Computed values

According to HSE, monoclinic AuCa₂Ga₃ in Cm (ε_[001] = -1.6%, uniaxial) has a mean atomic volume of 21.3 Å³ per atom. According to r2SCAN+D3(BJ), InAl4P5 in R3m has a mean atomic volume of 21.3 Å³ per atom. At the MACE-MPA-0 (machine-learned potential) level, tetragonal NiPd₂Sc₃ in P4/mmm shows a mean atomic volume of 17.4 Å³ per atom. According to DFT-LDA, monoclinic K₂MgSe₄Zn₂ in C2/m has a mean atomic volume of 23.4 Å³ per atom.